{"formula": "zinc-blende SiGe", "sg": "F-43m", "case": "point defect Si_i, atomically ordered alloy, Q = -1, spin state S = 1/2, point symmetry ≈ C1", "xc": "PBEsol on HSE06 geometries", "remark": "the state is in doubt; probably depends on the cell's size", "total spin population on the Ge atoms [electrons]": 0.47, "total spin population on the Si atoms [electrons]": 0.53}